Calculated properties

| crystal | space group | method | computed E_g (direct) [eV] |
|---|---|---|---|
| Mg7Se2Te5 | R3m | PBEsol+D3(BJ) | 1.898 |